DFT results

Calculations on 3-atom Mo cluster on α-SiO<sub>2</sub>(101) (cristobalite) with a surface Cl density of 4.9 nm⁻² (lowest-energy structure lying parallel to the surface) with r2SCAN+rVV10 (remark: the flat form isn't level) yield a minimum Mo-Mo interatomic distance in the cluster of 2.16 Å, a closest contact with a surface O atom of 2.71 Å, an overall charge state of the cluster from Bader charge analysis of 0.22 e, a sum of the Hirshfeld spin moments of the cluster atoms of 1.8 μB and a binding energy of the cluster to the surface, relative to the free cluster in the same frozen geometry (positive if bound) of 0.81 eV.

With r2SCAN, we obtain for an O vacancy (charge +1; the missing O was bonded to 1 In and 3 Zn; nearest metals In at 1.9 Å, Zn at 2.3 Å, Zn at 2.3 Å, Zn at 2.5 Å and Ga at 3.8 Å) in a-InGaZnO<sub>4</sub> (low density, 5.24 g/cc) (remark: not checked against measurements; a learned potential made the glass; this form is never the stable one in HSE06) a standard deviation of the complete electron paramagnetic resonance line shape from hyperfine coupling to indium, gallium and hydrogen nuclei of 320.9 mT, a standard deviation of the full EPR spectrum due to In, Ga and H hyperfine splittings excluding the largest-contributing nucleus of 10.3 mT and a participation ratio (PR) of the spin density as a fraction of a roughly 170-atom cell of 0.044.

With r2SCAN on HSE06 geometries, we obtain for Al on Hf's site next to interstitial F in monoclinic HfO2 (P21/c) (charge -1, spin 1/2, about C1 symmetry, nucleus: F with 3 Hf at 2.12 to 2.66 Å and 3 O at 2.36 to 2.42 Å, part of the defect, 2.36 Å from the atom with the most spin) (remark: this charge is never the stable one) a Voronoi spin population of the atom of 0.001 electrons.